Q: What does ωB97X-D3(BJ) give for gaseous CoS2⁺ (quintet, rearranged, cation of: cobalt disulfide) (remark: a ground state's spin is unsure)?
A: The d_min(Co–S) is 2.225 Å and the S-Co-S bond angle is 53 degrees.